First-principles data

[rVV10] monoclinic Hf₃VSe₆Te₂ in Pm, ultrathin sheet, 2-layer stack: WF = 5.47 eV
[GGA-PBEsol] MnRuIrGe in F-43m, (110) surface, 4.2 Å film: WF = 4.73 eV